formula & method & remark & calculated band gap energy by the Tauc method [eV] & refractive index at 633 nm \\
\hline
non-crystalline SiZrAlON (22.9 at.% Si, 8.1 at.% Zr, 5.9 at.% Al, 47.3 at.% O and 15.8 at.% N) & r2SCAN with HSE06's shift & a learned potential made the glass & 3.941 & 1.826 \\
non-crystalline tantalum lanthanum oxide (Ta₀.₈₃La₀.₁₇O₂.₃₃) & r2SCAN with HSE06's shift & a learned potential made the glass & 4.837 & 2.049 \\